DFT results

r²SCAN gives La4Ni2GaGe4 (space group C2/m, No. 12) a magnitude of e²qQ/h at the Ga site of 32.3 MHz and a maximum gallium nuclear quadrupole resonance (NQR) frequency of 16.5 MHz.
r²SCAN gives Sc4Hf3NbN8 (space group R-3m, No. 166) a magnitude of e²qQ/h at the Nb site of 6.30 MHz and a maximum niobium nuclear quadrupole resonance (NQR) frequency of 1.05 MHz.
r²SCAN predicts that LaMnCo2 (space group R-3m, No. 166) has a magnitude of e²qQ/h at the Mn site of 82.3 MHz, a maximum manganese nuclear quadrupole resonance (NQR) frequency of 24.7 MHz, an EFG Vzz (Co) of 7.00 ×10²¹ V/m², a η of the EFG at Co of 0.00, a magnitude of e²qQ/h at the Co site of 71.1 MHz and a maximum cobalt nuclear quadrupole resonance (NQR) frequency of 15.2 MHz.
r²SCAN predicts that Ti3CuGa2 (space group P4/mmm, No. 123) has a magnitude of e²qQ/h at the Ga site of 36.2 MHz and a maximum gallium nuclear quadrupole resonance (NQR) frequency of 18.1 MHz.
r²SCAN+rVV10 gives La2GeS (space group I41/amd) a magnitude of e²qQ/h at the Ge site of 11.6 MHz, a maximum germanium nuclear quadrupole resonance (NQR) frequency of 1.93 MHz, an EFG Vzz (S) of 0.38 ×10²¹ V/m², a η of the EFG at S of 0.00, a magnitude of e²qQ/h at the S site of 0.637 MHz and a maximum sulfur nuclear quadrupole resonance (NQR) frequency of 0.318 MHz.
r²SCAN gives Sc2TiRh3 (space group Cmmm) a magnitude of e²qQ/h at the Ti site of 5.26 MHz and a maximum titanium nuclear quadrupole resonance (NQR) frequency of 1.13 MHz.
r²SCAN gives NiSc2N2 (space group I4/mmm) a magnitude of e²qQ/h at the Sc site of 19.2 MHz, a maximum scandium nuclear quadrupole resonance (NQR) frequency of 4.11 MHz, an EFG Vzz (N) of 1.90 ×10²¹ V/m², a η of the EFG at N of 0.00, a magnitude of e²qQ/h at the N site of 0.937 MHz and a maximum nitrogen nuclear quadrupole resonance (NQR) frequency of 0.703 MHz.
r²SCAN gives RbH4Cl (space group Pmmn, No. 59) a magnitude of e²qQ/h at the Cl site of 0.110 MHz and a maximum chlorine nuclear quadrupole resonance (NQR) frequency of 0.058 MHz.